Calculated properties

Compound	Space group	System	Theory	Remark	Ionization potential [eV]	experiment
inverse perovskite Ba₃SiO (001)	-	film thickness 7.4 Å	HISS	-	1.81	-
monoclinic ZrSnPtS₆	No. 8	two-dimensional structure, N = 2 layers	MS-B86bl	-	6.39	-
tetragonal IrInO₄ (110)	No. 109	film thickness 9.3 Å	optB88-vdW	-	6.32	-
GaAlSe3	-	Sn substituting for Ga in a sheet, 1 in 6	BEEF-vdW	-	5.84	-
hexagonal cesium bromide (101̄0)	No. 194	film thickness 12.9 Å	rMS-RPBEl	-	4.70	CsBr (Pm-3m): ionisation energy 7.29 eV (photoelectric threshold)
rhombohedral B₂NP (112̄0)	No. 160	film thickness 7.3 Å	DFT-PBEsol	-	5.17	-
orthorhombic MgGaNO (100)	No. 29	film thickness 11.2 Å	DFT-PBEsol	-	5.08	-
tetragonal Ba₂HfO₄ (001)	No. 139	film thickness 6.7 Å	DFT-PBEsol	-	3.76	-
Cu2O	Pn-3m	(311) surface, 6.4 Å film	r2SCAN+D4	-	4.79	Cu2O (Pn-3m): ionisation energy 5.15 eV (photoemission threshold)
rhombohedral Ga₄BP₅ (112̄0)	No. 160	film thickness 3.7 Å	DFT-PBEsol	-	5.58	-
trigonal HgSbP (112̄0)	No. 156	film thickness 7.7 Å	DFT-HSE06	-	4.58	-
silver tetrachloroaurate	-	neutral Cl_Au in a sheet, supercell of 36 atoms	DFT-PBEsol	-	6.62	-
AgAlSe2	R-3m	(11-20) surface, 5.6 Å film	DFT-r2SCAN	-	5.78	-
germanium monosulfide	-	Cu_Ge in a sheet, 1 of 16 replaced	DFT-HSE06	doubtful	6.87	-
silicon (311)	-	H-passivated thin film, t = 13.1 Å	DFT-HSE06	-	5.23	-
CaTlTeI	R3m	sheet, 1 layer	HISS	doubtful	6.74	-
tetragonal MgTl₂SiTe₄ (100)	No. 121	film thickness 12.5 Å	DFT-r2SCAN	-	5.68	-
rhombohedral LuBiO₂ (112̄0)	No. 166	film thickness 3.4 Å	DFT-HSE06	-	3.98	-
monoclinic Pt₄S₃Se₃Te₂	No. 8	two-dimensional structure, 1-layer	HISS+SOC	doubtful: this k-mesh is coarse for a metal	5.45	-
rhodium(III) bromide	-	two-dimensional structure	HISS	-	7.79	-
HfZrTiS₆	-	two-dimensional structure	DFT (LDA)	-	6.40	-
MgCdTe2	Cm	(010) surface, 4.6 Å film	BLYP	-	5.28	-
SnAt2	P63mc	sheet, 2 layers	DFT (LDA)	-	5.74	-
wurtzite gallium phosphide (112̄0)	-	film thickness 7.7 Å	DFT-PBEsol	-	5.54	GaP (F-43m): ionisation energy 6 eV (approximate)
chalcopyrite ZnSnN2	I-42d	(110) surface, 6.7 Å film	AM05	-	5.27	-
monoclinic RbAg₃Se₂ (100)	No. 12	film thickness 15.0 Å	r2SCAN+SOC	-	4.04	-
orthorhombic Ge₃Si (010)	No. 26	H-passivated thin film, t = 13.7 Å	DFT-PBEsol	-	4.25	-
cubic AcSCl (110)	No. 216	film thickness 22.1 Å	DFT-PBEsol	-	5.00	-
orthorhombic In₄GaAs₂Sb₃ (100)	No. 44	film thickness 8.9 Å	DFT-HSE06	-	4.97	-
trigonal K₃Cl₂I (112̄0)	No. 164	film thickness 9.2 Å	r2SCAN+D3(BJ)	-	5.50	-
TlHBr2	-	(100) film, about 7 Å thick (on the ordered crystal's own axes), with I for the outermost Br	DFT-HSE06	-	6.31	-
monoclinic Ga₂PAs (010)	No. 11	film thickness 9.8 Å	r2SCAN+SOC	-	5.15	-